DFT results

1. the reaction O2* → 2 O* on Ru(0001) precovered with 1.9 acac per nm², 1.59 nm² cell, acac: acetylacetonate: RPBE//rev-vdW-DF2 (remark: an adsorbed state may be short-lived; no saddle, as the path falls straight to the products) activation energy along the proposed path, from the adsorbed reactant 0.04 eV
2. wurtzite BeO, Ga dopant on a Be site, charge state +1, free-carrier scattering neglected, defect concentration 1 × 10²⁰ cm⁻³, directionally averaged: r2SCAN + T-matrix and Boltzmann transport (remark: this method missed its lab check on dopants that give free carriers; the defect's scattering is probably a little low) phonon thermal conductivity kph at room temperature for a Casimir length of 20 nm 44.7 W/mK, phonon thermal conductivity kph at room temperature for a Casimir length of 100 nm 95.5 W/mK, phonon thermal conductivity kph at room temperature for a Casimir length of 1000 nm 143 W/mK
3. HfZrO4 (space group P-1), Ge on Hf's site, an ordered alloy: HSE (remark: the carriers may be the host's own; a charge may not be stable; the host's gap may be too narrow) (2+/0) level relative to the valence band maximum 0.95 eV, (2+/0) level's depth below the conduction band minimum 4.50 eV
4. glassy SiO2 of low density, one CO2 molecule: rev-vdW-DF2 on r2SCAN+rVV10 geometries (remark: not checked against measurements; the glass is a bond-switching model) incorporation energy at the lowest-energy site (relative to the isolated gas species, negative if bound, median of 5 supercells) -0.37 eV
5. an isolated pair of neutral Se and Kr atoms, lowest electronic state found, relative to the separate atoms: scalar-relativistic r2SCAN (remark: not checked against measurements) V(r = 1.3 Å) 47.45 eV, V(r = 1.4 Å) 31.61 eV, V(r = 1.5 Å) 20.98 eV, V(r = 1.6 Å) 13.88 eV, V(r = 1.8 Å) 6.093 eV, V(r = 2 Å) 2.806 eV
6. amorphous InGaZnO4 (a-InGaZnO4), Ga atom (bonded to 4 O; 3.84 Å from the defect) at an O vacancy holding one H (charge +1; as H on metal; the missing O was bonded to 1 Ga and 2 Zn; nearest metals Zn at 1.8 Å, Zn at 2.6 Å, Ga at 3.5 Å, Zn at 3.6 Å and Zn at 3.6 Å): HSE06 on r2SCAN geometries (remark: such values missed their lab check; a learned potential made the glass; includes a lasting rearrangement of the glass) C_Q (e²qQ/h) of ⁷¹Ga -16.3 MHz
7. reaction 1/2 [RhCl(PF3)2]2(g) + 1/4 Si2H6(g) → Rh(s) + 2 PF3(g) + 1/2 SiCl2(g) + 3/4 H2(g): RPBE//rev-vdW-DF2 (remark: this method missed its lab check, putting depositions too far uphill) E_elec(products) − E_elec(reactants) 0.84 eV, reaction free energy at 200 °C with each gas at 1 bar -1.17 eV, reaction free energy at 300 °C with each gas at 1 bar -1.55 eV, reaction free energy at 400 °C with each gas at 1 bar -1.92 eV
8. C4H14N3⁺ = C4H13N3 + H⁺ in aqueous solution, ligand, in any protonation state: diethylenetriamine: ωB97M-V/SMD//B3LYP-D4 with 12 explicit outer waters (remark: the method's mean absolute error on like measurements is 1.1 log units) −log Ka at 25 °C 9.3, standard Gibbs free energy of reaction at 25 °C 53.3 kJ mol⁻¹
9. Al7ScN8 (space group Cm, #8), La dopant on an Al site, atomically ordered alloy, substitution at the 2a Wyckoff site, 4 neighbouring N atoms, average site–N distance 1.91 Å: r2SCAN with HSE06 band edges + a polaron self-interaction correction zero-phonon line for electron capture in charge state +1 4.53 eV, reorganisation energy λ for electron capture by a centre of charge +1 0.62 eV, avg. phonon energy (e⁻ capture at q = +1) 69 meV, S (Huang–Rhys, lower bound) for e⁻ capture at q = +1 8.9, classical electron capture barrier for charge state +1 6.21 eV, luminescence band width at room temperature for capture of an electron by the defect with charge +1 0.52 eV
10. zinc-blende GaAs (space group F-43m), Sc on Ga's site, neutral, 1e20 defects/cm³: r2SCAN + T-matrix and Boltzmann transport (remark: this method missed its lab check) phonon thermal conductivity kph at room temperature for a Casimir length of 20 nm 5.94 W/mK, phonon thermal conductivity kph at room temperature for a Casimir length of 100 nm 11.5 W/mK, phonon thermal conductivity kph at room temperature for a Casimir length of 1000 nm 18.8 W/mK
11. the gas-phase dissociative electron attachment e⁻ + SnClI2 → SnI2⁻ + Cl: r2SCAN-D4//ωB97X-D3(BJ) (remark: not checked against measurements) 0 K thermochemical threshold energy 0.32 eV
12. ferroelectric t-PbTiO3(001) (P4mm) between (001)-oriented platinum plates with no voltage across them, 17 cation planes thick, ending in PbO, at -1% biaxial strain, fcc Pt strained to fit the film, abrupt single-domain model, planes counted from the interface that the polarization points away from: r2SCAN+rVV10 (remark: not checked against measurements) out-of-plane polar shift between the cation and anion sublattices at cation layer 1 0.50 Å, out-of-plane polar shift between the cation and anion sublattices at cation layer 2 0.37 Å, out-of-plane polar shift between the cation and anion sublattices at cation layer 3 0.51 Å, out-of-plane polar shift between the cation and anion sublattices at cation layer 4 0.38 Å, out-of-plane polar shift between the cation and anion sublattices at cation layer 5 0.51 Å, out-of-plane polar shift between the cation and anion sublattices at cation layer 6 0.38 Å